Calculated properties

1. GdLa6Se8 (Fm-3m): PBEsol+U (remark: doubtful) average DOS within approximately ±0.4 eV of the Fermi level 0.493 states/eV per atom
2. Pt12NbZrSb2 (I4/mmm): DFT (PBEsol) average DOS within approximately ±0.4 eV of the Fermi level 0.626 states/eV per atom, VRH shear modulus G 63.41 GPa, polycrystalline Young's modulus (Hill) 174.3 GPa, elastic stiffness constant C11 291.9 GPa, elastic stiffness constant C12 196.5 GPa, elastic stiffness constant C13 195.6 GPa
3. Ti4CdC3 (P63/mmc): r2SCAN meta-GGA average DOS within approximately ±0.4 eV of the Fermi level 0.344 states/eV per atom
4. Hf4TaSe5Te5 (P3m1): LAK average DOS within approximately ±0.4 eV of the Fermi level 0.262 states/eV per atom
5. Mo3NbTa2 (I4/mmm), I4/mmm order with 67% unlike pairs: DFT (PBEsol) average DOS within approximately ±0.4 eV of the Fermi level 0.731 states/eV per atom, energy difference ΔE with respect to the P4/mmm ordered configuration 0.592 meV/atom
6. Pt4UB (P6/mmm): PBEsol+SOC average DOS within approximately ±0.4 eV of the Fermi level 1.215 states/eV per atom, maximum site-projected spin moment 1.758 Bohr magnetons, largest orbital moment magnitude on any atom 3.038 Bohr magnetons
7. PtBa2LiO6 (P4/mmm), P4/mmm order with 67% unlike pairs: r2SCAN meta-GGA average DOS within approximately ±0.4 eV of the Fermi level 0.945 states/eV per atom, energy difference ΔE with respect to the Fm-3m ordered configuration 153.2 meV/atom
8. Heusler Ni2MnSb (Fm-3m): r2SCAN meta-GGA average DOS within approximately ±0.4 eV of the Fermi level 0.476 states/eV per atom, spin polarization near EF -11.22 %, maximum site-projected spin moment 3.858 Bohr magnetons